Computed values

compound & symmetry & case & theory & remark & result \\
\hline
Be$_{2}$Si$_{2}$PBi$_{3}$ & No. 5 & - & r2SCAN-L & - & electron effective mass m* 0.36 m0 \\
KCaAs & No. 129 & - & DFT-PBEsol & without LO-TO splitting & highest Γ-point phonon frequency 227 cm-1 \\
Cs$_{2}$OsO$_{2}$F$_{4}$ & No. 12 & +2.4% strain along the [001] axis, no transverse cell relaxation & DFT-r2SCAN & - & low-frequency dielectric constant 7.7 \\
TiRuPtCu & No. 47 & - & SCAN+rVV10 & - & electronic DOS in a window of about ±0.2 eV centered on the Fermi energy 0.880 states/eV per atom; average Fermi velocity 2.742 10⁵ m/s \\
Ti4SiSn & C2/m & - & r2SCAN-L & - & electronic DOS in a window of about ±0.2 eV centered on the Fermi energy 0.799 states/eV per atom \\
Mg$_{2}$NH & No. 166 & - & PET-OMat-S (machine-learned potential) & without LO-TO splitting & highest Γ-point phonon frequency 830 cm-1 \\
ordered Ga$_{0.2}$Al$_{0.8}$P$_{0.4}$As$_{0.6}$ & No. 119 & under uniaxial strain of +1.5% in the [110] direction & DFT-r2SCAN & - & strain averaged over the two transverse directions -0.467 % \\
ordered TaGe$_{0.5}$Si$_{1.5}$ & No. 99 & - & DFT-r2SCAN & - & electronic DOS in a window of about ±0.2 eV centered on the Fermi energy 0.257 states/eV per atom; direction-averaged Drude plasma frequency 5.703 eV; Drude plasma frequency for light polarized in the basal plane 6.098 eV; ħω_p,c 4.817 eV; orientation-averaged ρλ product 13.18 10⁻¹⁶ Ω m²; basal-plane ρλ 11.80 10⁻¹⁶ Ω m² \\